{"compound": "amorphous SiO2 surface bearing 4.1 OH groups per nm²", "system": "Hf(NO3)4 adsorbed on a full inhibitor layer of acetic acid (bound by AcOH + OH* → C2H3O2* + H2O; 3.4 per nm²), lateral cell area: 1.45 nm²", "method": "transition-state theory on ωB97M-V//r²SCAN+rVV10", "remark": "not checked against measurements; one patch of a glass that a learned potential made; the slab has a lower form; with estimated vibrations", "Arrhenius activation energy of molecular desorption at 250 °C [eV]": 1.51, "log10 of the rate coefficient for molecular desorption in s⁻¹ at 150 °C": 2.5, "log10 of the rate coefficient for molecular desorption in s⁻¹ at 250 °C": 6.0, "log10 of the rate coefficient for molecular desorption in s⁻¹ at 350 °C": 8.3}